Calculated properties

We ran LAK on r²SCAN geometries on an O atom (bonded to 3 Ga; 3.32 Å from the defect) at interstitial H (charge -1; as a hydroxyl; nearest metals Ga at 2.4 Å, Ga at 2.5 Å, Ga at 2.5 Å, Ga at 2.7 Å and Ga at 2.8 Å) in amorphous In-Ga oxide (In:Ga = 1:5) (remark: such values missed their lab check; a learned potential made the glass; metals trap two of the electrons, and in HSE06 such forms are almost never as stable as charge +1) and found that its quadrupole coupling C_Q of ¹⁷O is 4.66 MHz. When an O atom (bonded to 3 In; 1.49 Å from the defect) at interstitial H (charge +1; as a hydroxyl; nearest metals Ga at 2.3 Å, In at 2.6 Å, In at 2.7 Å, In at 2.9 Å and In at 2.9 Å) in In-Ga-Zn oxide (amorphous, 2:3:1 metal atomic ratio) is calculated with r²SCAN (remark: such values missed their lab check; a learned potential made the glass), the quadrupole coupling C_Q of ¹⁷O is -4.42 MHz and the field-gradient asymmetry η is 0.53. We ran LAK on r²SCAN geometries on an O atom (neighbours Ga at 1.85 Å (which has 4 O), Ga at 1.93 Å (5 O), Ga at 1.93 Å (5 O); 3.09 Å from the defect) at an O vacancy (charge 0; the missing O was bonded to 3 Ga; nearest metals Ga at 1.6 Å, Ga at 1.7 Å, Ga at 2.3 Å, Ga at 2.9 Å and Ga at 3.1 Å) in amorphous InGaO_x (In/Ga = 1/2) (remark: such values missed their lab check; a learned potential made the glass) and found that its quadrupole coupling C_Q of ¹⁷O is 4.96 MHz and its field-gradient asymmetry η is 0.84. When an O atom (bonded to 4 Zn; 3.43 Å from the defect) at an O vacancy (charge +2; the missing O was bonded to 1 In and 3 Zn; nearest metals Zn at 1.9 Å, Zn at 2.3 Å, In at 2.3 Å, Zn at 2.6 Å and Zn at 2.9 Å) in amorphous InZnO_x (In/Zn = 1/2) is calculated with HSE06 on r²SCAN geometries (remark: such values missed their lab check; a learned potential made the glass), the quadrupole coupling C_Q of ¹⁷O is -2.39 MHz. We ran LAK on r²SCAN geometries on an O atom (bonded to 1 Ga and 3 Zn; 2.95 Å from the defect) at an O vacancy (charge +2; the missing O was bonded to 1 Ga and 2 Zn; nearest metals Zn at 2.4 Å, Ga at 2.4 Å, Zn at 3.0 Å, Zn at 3.2 Å and Zn at 3.5 Å) in amorphous GaZnO_x (Ga/Zn = 1/2) (remark: such values missed their lab check; a learned potential made the glass) and found that its quadrupole coupling C_Q of ¹⁷O is -2.75 MHz. When an O atom (bonded to 2 In and 1 Ga; 2.88 Å from the defect) at interstitial H (charge +1; as a hydroxyl; nearest metals Zn at 2.5 Å, Zn at 2.5 Å, Ga at 2.5 Å, In at 2.7 Å and In at 3.2 Å) in In-Ga-Zn oxide (amorphous, 2:1:2 metal atomic ratio) is calculated with HSE06 on r²SCAN geometries (remark: such values missed their lab check; a learned potential made the glass), the quadrupole coupling C_Q of ¹⁷O is 4.54 MHz. When an O atom (bonded to 1 Ga and 2 Zn; 3.52 Å from the defect) at an O vacancy (charge 0; the missing O was bonded to 2 Ga and 1 Zn; nearest metals Ga at 1.4 Å, Zn at 1.9 Å, Ga at 2.0 Å, Ga at 3.3 Å and Ga at 3.4 Å) in amorphous Ga-Zn oxide (Ga:Zn = 1:1) is calculated with HSE06 on r²SCAN geometries (remark: such values missed their lab check; a learned potential made the glass), the quadrupole coupling C_Q of ¹⁷O is 5.38 MHz. We ran r²SCAN with semicore states on an O atom (bonded to 3 Ga at 1.85 to 1.91 Å) in amorphous GaZnO_x (Ga/Zn = 5/1) (defect-free quenched configuration #4) (remark: such values missed their lab check; a learned potential made the glass) and found that its quadrupole coupling C_Q of ¹⁷O is 5.51 MHz. We ran HSE06 on r²SCAN geometries on an O atom (bonded to 4 In; 2.52 Å from the defect) at an O vacancy with one H 2.3 Å away (charge -1; as H on metal; the missing O was bonded to 4 In; the metals nearest to the vacant site are Ga at 1.6 Å, In at 2.2 Å, In at 2.3 Å, In at 2.6 Å and In at 3.7 Å) in amorphous InGaO_x (In/Ga = 3/1) (remark: such values missed their lab check; a learned potential made the glass; it may ionize in a larger cell; metals trap two of the electrons, and in HSE06 such forms are almost never as stable as charge +1) and found that its quadrupole coupling C_Q of ¹⁷O is 3.09 MHz. When an O atom (bonded to 3 Ga; 2.83 Å from the defect) at an O vacancy holding one H (charge +1; as H on metal; the missing O was bonded to 3 Ga; nearest metals Ga at 1.8 Å, Ga at 1.8 Å, Ga at 3.3 Å, Ga at 3.4 Å and Ga at 3.4 Å) in In-Ga-Zn oxide (amorphous, 1:3:2 metal atomic ratio) is calculated with r²SCAN (remark: such values missed their lab check; a learned potential made the glass), the quadrupole coupling C_Q of ¹⁷O is 6.62 MHz and the field-gradient asymmetry η is 0.08. We ran LAK on r²SCAN geometries on an O atom (bonded to 2 In, 1 Ga and 1 Zn; to 1 In, 1 Ga and 1 Zn without the defect; 2.70 Å from the defect) at interstitial H (charge -1; as H on metal; nearest metals Zn at 1.6 Å, Ga at 1.8 Å, Ga at 2.6 Å, Ga at 3.2 Å and In at 3.2 Å) in In-Ga-Zn oxide (amorphous, 1:2:1 metal atomic ratio) (remark: such values missed their lab check; a learned potential made the glass; usually not the lowest form at this charge; includes a lasting rearrangement of the glass) and found that its quadrupole coupling C_Q of ¹⁷O is 6.00 MHz. We ran HSE06 on r²SCAN geometries on an O atom (bonded to 3 Ga; 2.59 Å from the defect) (the lower in coupling of 2 such) at an O vacancy holding one H (charge -1; as H on metal; the missing O was bonded to 3 Ga; nearest metals Ga at 1.9 Å, Ga at 2.0 Å, Ga at 2.2 Å, Ga at 3.0 Å and Ga at 3.2 Å) in amorphous Ga2O3 (remark: such values missed their lab check; a learned potential made the glass; metals trap two of the electrons) and found that its quadrupole coupling C_Q of ¹⁷O is 5.13 MHz.